Computed values

Formula  Symmetry  System  Theory  Remark  Result
2D Al2Se3 monolayer of the α-In2Se3 structure type  -  initialized polar with the tetrahedrally coordinated metal underneath the octahedrally coordinated one, then relaxed  r²SCAN+rVV10  -  cell parameter a 3.749 Å
OH-functionalized amorphous SiO2 (4.1 groups/nm²)  -  reaction O-H* + O-GaCl2* → (O)2GaCl* + HCl (later ligand exchange; following O-H* + GaCl3 → O-GaCl2* + HCl; the grafted Ga is bonded to one O and one OH of the surface), cell area 1.45 nm²  transition-state theory on HSE06-D3(BJ)//r²SCAN+rVV10 with a ωB97M-V cluster correction  r2SCAN+rVV10 missed its lab check on barriers; one patch of a glass that a learned potential made; the products lie above the transition state  decadic logarithm of the unimolecular rate constant in s⁻¹ for barrier crossing at 100 °C -5.2; decadic logarithm of the unimolecular rate constant in s⁻¹ for barrier crossing at 200 °C -1.3; decadic logarithm of the unimolecular rate constant in s⁻¹ for barrier crossing at 300 °C 1.3; decadic logarithm of the unimolecular rate constant in s⁻¹ for barrier crossing at 400 °C 3.1
C  Fd-3m, cubic  Nb substitutional (Nb(C)), charge 0, spin 1/2, about D2d symmetry, nucleus: Nb with 12 C at 1.89 to 2.59 Å, part of the defect and with the most spin  r²SCAN on HSE06 geometries  transition-metal guests' couplings missed their lab check; much of the isotropic part may be the PAW potential's error; the PAW potential put a test molecule's isotropic part far off; the orbital term is left out, and may be large; in a test radical the isotropic part was over 25% off the all-electron value  ⁹³Nb isotropic hyperfine coupling constant -155 MHz
surface-fluorinated monoclinic HfO2(-111) (F areal density 18.3 nm⁻²)  -  recoil ejection of F from the surface, momentum imparted along the outward normal to the topmost atom, F, held to the surface by 1 F-Hf bond, 1.31 nm² surface cell at 0 K  RPBE on r²SCAN geometries  not checked against measurements  neutral F removal energy at frozen geometry 6.79 eV
splitting of surface-bound SiF2CH3 into surface-bound CH3 and SiF2 on the Si-terminated (210) face of HfSi (b shortest, a longest)  -  -  harmonic transition-state theory on optB88-vdW//rev-vdW-DF2  the same calculation in rev-vdW-DF2 missed its lab check on barriers  log10(kf/s⁻¹) at 200 °C 2.6; log10(kf/s⁻¹) at 300 °C 4.4; log10(kf/s⁻¹) at 400 °C 5.7; log10 kb (s⁻¹ per site, unit coverages) at 300 °C 12.0
scission of the boron–oxygen bond of B(OH)F-OSi(OH)3, a cluster model of borosilicate glass, by OH⁻ accompanied by N(CH3)4⁺ in water  -  3 additional explicit water molecules, 1 M preassociated etchant, associative pathway  LC-ωPBE-D3(BJ)/SMD//B3LYP-D4  this method missed its lab check; the change with temperature is unreliable  decadic logarithm of the Eyring–Polanyi rate per bond in s⁻¹ at 80 °C with the pre-formed etchant complex at 1 mol dm⁻³ 3.7
Ga dangling bond (backed by two As and one O) with added OH near the interface of Al2O3 on cation-terminated In0.5Ga0.5As(001)  -  site in In0.5Ga0.5As, distance to interface 2 = 0.3 Å, lower (001) face terminated by cations, next to Al2O3  HISS  one site in one model; shallow levels aren't counted; a lower structure may be missing; the passivant also bonds to other atoms  sole stable charge state within the In0.5Ga0.5As band gap 0.00 e
β-Si3N4  -  Pd atom occupying a Si lattice site (Pd(Si)), charge -1, spin 3/2, about Cs symmetry, nucleus: Si with 4 N at 1.68 to 1.74 Å, 3.09 Å from the atom with the most spin  PBEsol on HSE06 geometries  the ground state is unsure  Voronoi spin population of the atom 0.019 electrons
amorphous Ga-Zn mixed oxide with a molar Ga-to-Zn ratio of 5:1  -  Ga atom (bonded to 4 O; to 5 O without the defect; 1.69 Å from the defect) at an O vacancy with one H 4.0 Å away (charge +1; as H on metal; the missing O was bonded to 3 Ga; the metals nearest to the vacant site are Ga at 1.7 Å, Ga at 2.1 Å, Ga at 2.4 Å, Ga at 3.0 Å and Ga at 3.4 Å)  LAK on r²SCAN geometries  such values missed their lab check; a learned potential made the glass; includes a lasting rearrangement of the glass  ⁷¹Ga quadrupole coupling C_Q (eQV_zz/h) 17.2 MHz
amorphous 1:3:2 indium-gallium-zinc oxide  -  O atom (bonded to 1 In and 2 Ga; 3.14 Å from the defect) at an O vacancy holding one H (charge -1; as H on metal; the missing O was bonded to 2 Ga and 1 Zn; nearest metals Ga at 1.5 Å, Ga at 1.6 Å, Zn at 2.0 Å, Ga at 3.5 Å and Zn at 3.5 Å)  LAK on r²SCAN geometries  such values missed their lab check; a learned potential made the glass; metals trap two of the electrons, and in HSE06 such forms are almost never as stable as charge +1  ¹⁷O C_Q 4.54 MHz
AlP (F-43m) with Mg on 6.25% of the Al sites (1.5×10²¹ cm⁻³)  -  periodic array of neutral dopants, at the undoped r2SCAN lattice, no spin-orbit coupling  r2SCAN  not checked against measurements  EV − EF (undoped host with the same number of holes in jellium) 0.206 eV
GaAl3P4  P-43m  Nb on Al's site, an ordered alloy  r2SCAN  -  Bader charge of the Nb atom in charge state +2 1.62 e; Bader charge of the Nb atom in charge state +1 1.51 e; Bader charge of the Nb atom in charge state 0 1.34 e
amorphous Ga2O3 (a-Ga2O3)  -  O atom (bonded to 3 Ga; 3.21 Å from the defect) at an O vacancy (charge +2; the missing O was bonded to 3 Ga; nearest metals Ga at 1.6 Å, Ga at 2.1 Å, Ga at 2.2 Å, Ga at 3.1 Å and Ga at 3.3 Å)  r2SCAN  not checked against measurements; a learned potential made the glass; includes a lasting rearrangement of the glass; without the cell's charged background, about 0.2 eV higher per unit of positive charge; with the core hole its sign may differ  initial-state ΔBE(O 1s) vs. the O mean in the defect-free film 0.56 eV; change in the atom's initial-state O 1s binding energy on introducing the defect 0.00 eV
amorphous In-Ga oxide (In:Ga = 1:5)  -  O atom (bonded to 1 In and 2 Ga at 1.88 to 2.08 Å), defect-free, quenched sample 4  r²SCAN with semicore states  such values missed their lab check; a learned potential made the glass  ¹⁷O C_Q 4.05 MHz
non-crystalline GeS2  -  reaction Ge-S + H2S → Ge-SH + H-S of one molecule with one Ge-S bond, one site chosen for a low-lying TS, d(Ge–S) = 2.14 Å, ∠Ge–S–Ge = 100°, 3 S on the attacked Ge, 2 Ge on the leaving S  PBE0-D3(BJ) on r²SCAN+rVV10 geometries  not checked against measurements; a learned potential made the glass  reactant complex energy with respect to the isolated molecule and the empty glass -1.22 eV
Si-Sn bond oxidation in SiGeSn (modeled as a SiH3-SnH3 cluster) by peracetic acid (PAA) in aqueous solution  -  +3 explicit H2O, 1 M etchant, 1-step oxidation, alternative to the lowest route found  ωB97M-V/SMD//B3LYP-D4  this method missed its lab check  ΔG‡(25 °C, largest rise from reactants or any earlier minimum) 107.1 kJ mol⁻¹
Ta solute at the Σ13 (320)/[001] symmetrical tilt grain boundary of fcc Cu  -  A = 0.69 nm² per solute  RPBE  only its sign in r2SCAN was checked against measurements  Rice-Wang change in cleavage work per impurity atom (negative when embrittling), impurity left in place on cleavage 1.59 eV
MgO  -  complex formed by a Na atom occupying a Mg lattice site and a vacancy on the Mg sublattice (Na(Mg)–V(Mg)), charge -1, spin 1, about C2v symmetry, nucleus: Mg with 6 O at 2.04 to 2.15 Å, 2.15 Å from the atom with the most spin, mean of 4 alike  DD-PBE0 on HSE06 geometries  the isotropic part lacks core polarization  isotropic HFCC of magnesium-25 1.09 MHz; b(²⁵Mg) = (A∥ − a)/2 -0.13 MHz
aqueous conversion of [Sb(H3SiO4)2(OH)(H2O)] (seesaw, singlet, ligand bound by 2 O, protonated at O ×6) to [Sb(H3SiO4)2(OH)] (trigonal pyramidal, singlet, ligand bound by 2 O, protonated at O ×6)  -  balanced by liquid water; ligand, in any protonation state: silicate  r²SCAN-D4/SMD//B3LYP-D4 with no outer waters  not checked against measurements  standard Gibbs free energy change at 25 °C 0.2 kJ mol⁻¹
aqueous reaction C2H12O4Si4 (SMILES C[Si]1(C)O[SiH2]O[SiH2]O[SiH2]O1) + H2O → Si(OH)(CH3)2(OSiH2OSiH2OSiH2OH)  -  1 mol dm⁻³ in pure water, undissociated forms, no explicit solvent  LC-ωPBE-D3(BJ)/SMD//B3LYP-D4  checked against only a few measurements  ΔG of reaction (25 °C) 30.0 kJ mol⁻¹
the reaction Ru(C6H6)(tmm)(g) + 10 HCHO(g) → Ru(s) + 5 C2H2(g) + 10 CO(g) + 11 H2(g)  -  tmm: trimethylenemethane  optB88-vdW//rev-vdW-DF2  this method missed its lab check, putting depositions too far uphill  electronic energy change of the reaction, ΔE 13.63 eV; ΔrG at 200 °C, pi = 1 bar for every gas 1.40 eV; ΔrG at 300 °C, pi = 1 bar for every gas -0.66 eV; ΔrG at 400 °C, pi = 1 bar for every gas -2.74 eV
gaseous CoCp(CO)(OH2)⁺  -  doublet, cation of: aqua(carbonyl)(cyclopentadienyl)cobalt  ωB97M-V//ωB97X-D3(BJ)  -  ΔE_elec (quartet − doublet) 0.31 eV
zinc-blende ZnS  F-43m  Ag on Zn's site next to Na on Zn's site, in its lowest form at each charge  r2SCAN  not checked against measurements  (0/1-) acceptor level above the valence band 0.03 eV; ∂(ε(0/-1) − E_VBM)/∂P -15 meV/GPa; rate of change with pressure of EC − ET for the (0/-1) level 73 meV/GPa
InAl3As4  P-43m  interstitial Cr, an ordered alloy  r²SCAN with HSE06 band edges  a lower state may be missing; less sure for a partly filled d or f shell; a charge may not be stable  (2+/1+) double donor level above the valence band 0.11 eV; (2+/1+) double donor level below the conduction band 2.04 eV
the gas-phase protolysis SiCl2(OH)2 + H2O → SiCl(OH)3 + HCl  -  -  transition-state theory with Eckart tunneling on r²SCAN-D4//ωB97X-D3(BJ)  the same calculation in ωB97M-V missed its lab check on rates; part of the path wasn't followed, so the barrier may be higher  log10 rate constant (cm3 molecule-1 s-1, 100 °C, high-P limit) -21.3; log10 rate constant (cm3 molecule-1 s-1, 200 °C, high-P limit) -19.8; log10 rate constant (cm3 molecule-1 s-1, 300 °C, high-P limit) -18.9; log10 rate constant (cm3 molecule-1 s-1, 400 °C, high-P limit) -18.2
pre-reactive complex for the protonolysis reaction In(CH3O)F2 + CH3OH → In(CH3O)2F + HF in the gas phase  -  singlet spin state  PBE0-D3(BJ)//ωB97X-D3(BJ)  not checked against measurements  enthalpy change from the free reactants at 298 K -91.1 kJ mol⁻¹
fragmentation of surface-bound Ni(CH3NC(CH3)NCH2) into adsorbed atomic nickel and adsorbed CH3NC(CH3)NCH2 on the aluminum-terminated NiAl(100) facet  -  -  harmonic transition-state theory on rev-vdW-DF2  this method missed its lab check on barriers; the saddle has no imaginary mode on a rigid slab; an earlier saddle may be higher  log10(kf/s⁻¹) at 200 °C 4.5; log10(kf/s⁻¹) at 300 °C 5.9; log10(kf/s⁻¹) at 400 °C 6.9; log10 kb (s⁻¹ per site, unit coverages) at 300 °C 3.5
Sb_4/hydroxylated α-Al2O3(0001) with 15.3 μ-OH per nm²  -  most stable cluster geometry obtained, surface reaction not included  HSE06+D3(BJ)//r²SCAN+rVV10  the same calculation in r2SCAN+rVV10 missed its lab check  Eb/n relative to isolated adatoms (positive = attractive) 1.92 eV; mean adsorption energy per atom relative to free atoms (positive = exothermic) 2.53 eV; energy required to break up into separate 2- and 2-atom clusters on the surface 2.91 eV
P63mc phase of AlN incorporating 3.0×10²¹ C atoms per cm³ in place of 6.25% of its Al atoms  -  periodic array of neutral dopants, undoped r2SCAN lattice, site symmetry m, no SOC  LAK on r²SCAN geometries  not checked against measurements  total magnetic moment per dopant 1 μ_B; spin magnetic moment at the C site 0.48 μ_B; magnetic moment on the atoms neighboring C 0.07 μ_B
amorphous 2:3:1 indium-gallium-zinc oxide  -  O atom (bonded to 2 Ga; to 3 Ga without the defect; 1.68 Å from the defect) at interstitial H (charge -1; as a hydroxyl; nearest metals Ga at 2.3 Å, Zn at 2.5 Å, In at 2.6 Å, Ga at 3.1 Å and In at 3.1 Å)  r2SCAN  not checked against measurements; a learned potential made the glass; metals trap two of the electrons, and in HSE06 such forms are almost never as stable as charge +1; includes a lasting rearrangement of the glass; without the cell's charged background, about 0.2 eV higher per unit of positive charge; with the core hole its sign may differ  initial-state ΔBE(O 1s) vs. the O mean in the defect-free film -0.46 eV; change in the atom's initial-state O 1s binding energy on introducing the defect -0.66 eV
Ni at the Σ3 (112) symmetric tilt boundary with a [1-10] tilt axis in fcc rhodium  -  dopant on Rh site, 1.41 dopant atoms/nm²  PBEsol + Landauer transport  the same calculation in r2SCAN missed its lab check on pure metals' clean boundaries; what a magnetic solute adds depends strongly on the functional; the functionals differ on the solute's moment; may not be converged; its magnetic state is unsure  RA_doped − RA_clean 0.008 fΩ m²; resistance–area product (RA) 0.394 fΩ m²; average electron reflection coefficient 47.5 %; Landauer conductance per unit area 1.205 ×10¹⁵ S/m²
thermal ALD of Ir on Ir(100) using Ir(CH2CHCH2)3 and N2H4  -  doses: 10 Pa for 2 s then 100 Pa for 10 s, with 5 s purges  a mean-field microkinetic model on r²SCAN+rVV10//rev-vdW-DF2 (worse than guessing on published processes)  this model missed its lab check; the model has no sink for the precursor's carbon, so any that stays limits growth; saturation is unsure, as dense layers rebuild the surface; no growth of Ir; that may be false, as this functional puts deposition too far uphill  net per-cycle Ir growth at 300 °C 0.016 atoms/nm²